Calculated properties

r2SCAN gives tetragonal Ga2GeP4Zn (space group No. 121) an Eb (hydrogenic donor) of 93.8 meV, an effective Bohr radius of a hydrogenic donor of 6.4 Å and a static relative permittivity εr screening a point charge of 11.8.
r2SCAN gives tetragonal BaNd2O7Sc2 (space group No. 136) an Eb (hydrogenic donor) of 68.2 meV, an effective Bohr radius of a hydrogenic donor of 4.8 Å and a static relative permittivity εr screening a point charge of 20.7.
r2SCAN gives tetragonal GaIn3S6 (space group No. 141) an Eb (hydrogenic donor) of 16.93 meV, an effective Bohr radius of a hydrogenic donor of 31.2 Å and a static relative permittivity εr screening a point charge of 13.6.
r2SCAN predicts that orthorhombic LiN3Zr2 (space group No. 71) has an Eb (hydrogenic donor) of 2.5 meV, an effective Bohr radius of a hydrogenic donor of 53.6 Å and a static relative permittivity εr screening a point charge of 53.4.
r2SCAN predicts that orthorhombic O6Tl2W (space group No. 41) has an Eb (hydrogenic donor) of 9.4 meV, an effective Bohr radius of a hydrogenic donor of 38.2 Å and a static relative permittivity εr screening a point charge of 20.1.
r2SCAN predicts that orthorhombic BaGeO4Sr (space group No. 19) has an Eb (hydrogenic donor) of 37.9 meV, an effective Bohr radius of a hydrogenic donor of 12.4 Å and a static relative permittivity εr screening a point charge of 15.6.
r2SCAN gives orthorhombic Ba2In2O5 (space group No. 46) an Eb (hydrogenic donor) of 24.2 meV, an effective Bohr radius of a hydrogenic donor of 20.8 Å and a static relative permittivity εr screening a point charge of 14.2.
r²SCAN+rVV10 predicts that orthorhombic BiGaSe3 (space group No. 40) has an Eb (hydrogenic donor) of 14.8 meV, an effective Bohr radius of a hydrogenic donor of 30.9 Å and a static relative permittivity εr screening a point charge of 15.7.
r2SCAN predicts that zinc-blende GaN (space group No. 216) has an Eb (hydrogenic donor) of 26.2 meV, an effective Bohr radius of a hydrogenic donor of 27.6 Å and a static relative permittivity εr screening a point charge of 9.9.
r²SCAN+rVV10 predicts that rhombohedral Bi3S6Y (space group No. 166) has an Eb (hydrogenic donor) of 11.8 meV and a static relative permittivity εr screening a point charge of 26.7.
r²SCAN+rVV10 predicts that rhombohedral Li2Pb2Se2Te (space group No. 166) has an Eb (hydrogenic donor) of 4.4 meV, an effective Bohr radius of a hydrogenic donor of 36.2 Å and a static relative permittivity εr screening a point charge of 43.4.
r2SCAN gives tetragonal In2Mg3P4 (space group No. 112) an Eb (hydrogenic donor) of 9.3 meV, an effective Bohr radius of a hydrogenic donor of 55.8 Å and a static relative permittivity εr screening a point charge of 13.9.
r2SCAN gives chalcopyrite CaGeN2 an Eb (hydrogenic donor) of 25.3 meV, an effective Bohr radius of a hydrogenic donor of 19.9 Å and a static relative permittivity εr screening a point charge of 14.4.
r²SCAN+rVV10 gives hexagonal O2SY2 (space group No. 164) an Eb (hydrogenic donor) of 74.86 meV, an effective Bohr radius of a hydrogenic donor of 7.5 Å and a static relative permittivity εr screening a point charge of 12.9.
r2SCAN gives seifertite (O2Si) an Eb (hydrogenic donor) of 63.65 meV, an effective Bohr radius of a hydrogenic donor of 10.4 Å and a static relative permittivity εr screening a point charge of 10.7.
r2SCAN predicts that monoclinic Ag2CdGeS3Se (space group No. 7) has an Eb (hydrogenic donor) of 23.4 meV, an effective Bohr radius of a hydrogenic donor of 31.9 Å and a static relative permittivity εr screening a point charge of 9.6.
r2SCAN predicts that orthorhombic Ge2HfO6 (space group No. 60) has an Eb (hydrogenic donor) of 27.2 meV, an effective Bohr radius of a hydrogenic donor of 16.4 Å and a static relative permittivity εr screening a point charge of 16.0.
r2SCAN gives CdS (space group Cmmm) an Eb (hydrogenic donor) of 6.1 meV, an effective Bohr radius of a hydrogenic donor of 47.1 Å and a static relative permittivity εr screening a point charge of 25.0.
r2SCAN predicts that cubic B6O13Zn4 (space group No. 217) has an Eb (hydrogenic donor) of 222.72 meV, an effective Bohr radius of a hydrogenic donor of 4.6 Å and a static relative permittivity εr screening a point charge of 7.3.
r2SCAN predicts that orthorhombic Hg2S3Zn (space group No. 36) has an Eb (hydrogenic donor) of 4.9 meV, an effective Bohr radius of a hydrogenic donor of 94.4 Å and a static relative permittivity εr screening a point charge of 15.6.
r2SCAN gives LaInS3 (space group Pnma) an Eb (hydrogenic donor) of 54.7 meV, an effective Bohr radius of a hydrogenic donor of 5.8 Å and a static relative permittivity εr screening a point charge of 23.1.
r²SCAN+rVV10 predicts that tetragonal Al3InLi12Sb8 (space group No. 81) has an Eb (hydrogenic donor) of 29.5 meV, an effective Bohr radius of a hydrogenic donor of 17.5 Å and a static relative permittivity εr screening a point charge of 13.8.
r2SCAN gives wurtzite ZnO (space group P63mc) an Eb (hydrogenic donor) of 35.7 meV, an effective Bohr radius of a hydrogenic donor of 21.8 Å and a static relative permittivity εr screening a point charge of 9.2.
r²SCAN+rVV10 predicts that tetragonal AgAs3Ga4Se2 (space group No. 119) has an Eb (hydrogenic donor) of 5.8 meV, an effective Bohr radius of a hydrogenic donor of 99.3 Å and a static relative permittivity εr screening a point charge of 12.4.